compound; symmetry; system; functional; remark; WF [eV]
Mn2As (dimanganese arsenide); -; (100)-oriented slab, about 7 Å thick, with Cu for the outermost Mn; PBEsol; -; 4.42
Ti4CrFe2Ni intermetallic; #160; (11-20) face, 6.3 Å film; PBE; doubtful; 4.38
Zr3TaSe8; P2/m; sheet, 1 layer; optB86b-vdW; -; 5.19
cadmium hydride (CdH2); #225; (111) face, 14.6 Å film; r2SCAN+D3(BJ)-ATM; doubtful: the cells may differ in a second way, such as a distortion that only some of them made, so their differences needn't come from the stated change; 3.99
copper tin oxide (CuSnO2); #99; two-dimensional structure, 2 layers; LDA+U; doubtful; 5.29
ScCd3 intermetallic; #194; (0001) face, 7.4 Å film; PBE; -; 3.99
C16 Zr2Ni (101); #140; 10.2 Å film; PBE; -; 3.54
awaruite (Ni3Fe); -; (111) face, 4.0 Å film; LDA; -; 5.41